Calculated properties

At the GGA-PBEsol level, AlCo2Cu4 (space group P1) shows a formation energy from the elements of 0.0 eV atom⁻¹. According to LDA, Ni2YZn (space group Pmma) (remark: doubtful: it includes the strain energy of another functional's geometry) has a formation energy from the elements of -0.4 eV atom⁻¹.